Computed values

periodic stack of TiO2 and HfO2 (100) layers sharing one rutile lattice, 7 and 1 cation planes in turn, stress-free, space group P2/m, the ideal rutile cell's axes / LDA (remark: not checked against measurements; the rutile cell can't hold a distortion that may lower it; functionals disagree on whether it's polar; undoped rutile TiO2 comes out much too soft) / ionic polarisation (point-charge model, formal valences) 0.0 μC/cm2
perovskite BaTiO3 with 4 Bi for Ba and 4 Sc for Ti in 8 formula units, one quasi-random cell, stress-free, space group Cc, pseudocubic axes a ≤ b ≤ c / LDA (remark: not checked against measurements; the cell is polar, so this may be a frozen ferroelectric's response; includes local shifts around the defects) / ionic polarisation (point-charge model, formal valences) 50.9 μC/cm2